First-principles data

[DFT-PBEsol] ordered In0.4Al0.6P0.2As0.8 (Imm2), +3% equibiaxial strain in (001) (remark: doubtful): mean clamped-ion dielectric constant = 11.48, n∞ (orientational average) = 3.389
[DFT-r2SCAN] Cd2MgCl6 (C2/m): mean clamped-ion dielectric constant = 3.103, n∞ (orientational average) = 1.762